Crystal  Symmetry  Functional  Largest atomic moment [μB]  Magnetisation [T]  Lead of parallel spins over the best other order [meV per magnetic atom]
Mn$_2$SnS$_3$  P$\bar{3}$m1  r²SCAN+rVV10  4.32  0.00  -53